Computed values

DFT (PBEsol) predicts that Lu2O2Te in Amm2, no. 38 has a net spin moment of 0.0 Bohr magnetons per atom.